First-principles data

- NaO3 (No. 140): SevenNet-l3i5 (machine-learned potential) elastic tensor component C44 3.60 GPa, Poisson's ratio from the Hill-averaged bulk and shear moduli 0.343
- In2AlAs2Sb (No. 156): PBEsol elastic tensor component C44 23.48 GPa, Poisson's ratio from the Hill-averaged bulk and shear moduli 0.297, Vickers hardness (empirical model) 3.804 GPa, polycrystalline P-wave velocity 4.123 km/s, polycrystalline shear wave velocity 2.215 km/s, elastic-constant Debye temperature TD 241.1 K